| Compound | Space group | Case | Method | Remark | Electron affinity [eV] |
|---|---|---|---|---|---|
| Sr3Al2O6 | I4/mmm, no. 139 | (101) surface plane, 7.4 Å film | DFT-PBEsol | - | 2.2 |
| BeZn3S4 | I-42m, no. 121 | (100) surface plane, 5.2 Å film | DFT (r2SCAN) | - | 5.2 |
| In2GaP2Sb | I-4m2, no. 119 | (100) surface plane, 10.5 Å film | SCAN+rVV10 | - | 4.2 |
| Ca2CrN3 | P-1 | (100) surface, 9.4 Å film | DFT-PBEsol | - | 2.0 |
| KCaBr3 | R-3, no. 148 | (10-11) surface plane, 12.5 Å film | WC | - | 2.0 |
| Rb3Cd2Cl7 | I4/mmm | (001) surface, 13.1 Å film | DFT (r2SCAN) | - | 3.1 |
| Sn | P6_3/mmc, no. 194 | (0001) surface plane, 7.6 Å film, hydrogen-capped | DFT-PBEsol | - | 4.4 |
| HfZrS2Se2 | - | Te substituting for S (next to 2 Hf and 1 Zr) in a sheet, 1 in 12 | DFT (r2SCAN) | doubtful | 5.0 |
| Cd2ZnSeTe2 | Cmc2_1, no. 36 | (100) surface plane, 19.8 Å film | hybrid DFT (HSE06) | - | 3.8 |
| CsLaTe2 | R-3m, no. 166 | (11-20) surface plane, 9.4 Å film | DFT (r2SCAN) | - | 2.4 |
| LiMnIrO6 | P312, no. 149 | (11-20) surface plane, 7.5 Å film | r²SCAN+rVV10 | doubtful | 6.6 |
| Sr2ScO3Cl | P4/nmm, no. 129 | (100) surface plane, 10.2 Å film | hybrid DFT (HSE06) | - | 1.4 |
| Ag2CdSiSe2Te2 | Fmm2, no. 42 | (110) surface plane, 9.1 Å film | DFT (LDA) | - | 4.5 |
| ordered BaSe0.5Te0.5 | Pmmn, no. 59 | (010) surface plane, 13.5 Å film | SCAN+rVV10 | - | 2.4 |
| ZrS2 | P21/m | (100) surface, 19.2 Å film | EV93 | - | 4.3 |
| PbSnSTe | Cm, no. 8 | (010) surface plane, 10.7 Å film | DFT (r2SCAN) | - | 3.9 |